Computed values

r2SCAN+rVV10 gives BiNaPaS4 in Imma a nearest neighbours (Pa–S) of 2.72 Å, a nearest neighbours (Na–S) of 2.73 Å and a nearest neighbours (Bi–S) of 2.82 Å.
DFT-r2SCAN predicts that As2CeMn2O2Pu in P4mm has a nearest neighbours (Pu–O) of 2.34 Å, a nearest neighbours (Ce–O) of 2.36 Å and a nearest neighbours (Mn–As) of 2.53 Å.
r2SCAN+rVV10 predicts that C8H10I2 in C2/c has a nearest neighbours (C–H) of 1.08 Å, a nearest neighbours (C–C) of 1.33 Å and a nearest neighbours (C–I) of 2.09 Å.
DFT-r2SCAN predicts that AuPd9Sn2 in P4/mmm has a nearest neighbours (Pd–Sn) of 2.78 Å, a nearest neighbours (Pd–Pd) of 2.81 Å and a nearest neighbours (Pd–Au) of 2.82 Å.